With r2SCAN+rVV10, we obtain for the etch step (*Si)3Si• + CH3F(g) → (*Si)3SiF + CH3(g) (the dangling bond taking F from CH3F) on Si(111) with every top Si atom bearing a single F (1.15 nm^2 surface supercell) (remark: its electronic state is in doubt) a zero-point correction to the activation barrier (from the adsorbed state) of -0.06 eV and a zero-point correction to the transition-state energy (relative to the separated reactants) of -0.03 eV.
With r2SCAN+rVV10, we obtain for the reaction O-SiCl3* + NH3 → O-SiCl2(NH2)* + HCl (co-reactant's ligand exchange; following O-H* + SiCl4 → O-SiCl3* + HCl; the grafted Si is bonded to one O of the surface) on α-cristobalite SiO2(101) with 4.9 single Si-OH groups per nm² (periodic surface cell, 1.63 nm²) a zero-point correction to the activation barrier (from the adsorbed state) of -0.02 eV, a zero-point correction to the transition-state energy (relative to the separated reactants) of 0.07 eV and a zero-point correction to the reaction energy (from the separated reactants to the separated products) of -0.05 eV.